First-principles data

formula	space group	system	method	result
low quartz (silicon dioxide)	-	(Al_{Si} + Zr_{Si}) complex, C1 geometry, q = 0	r2SCAN meta-GGA	⟨d(Al–O)⟩ over 3 O neighbors of the defect Al 1.721 Å; net spin magnetic moment 1 μB
α-aluminium oxide	R-3c	Al_{i} defect, C3 geometry, q = +1	HSE06 at r²SCAN's lattice	⟨d(Al–O)⟩ over 3 O neighbors of the defect Al 1.938 Å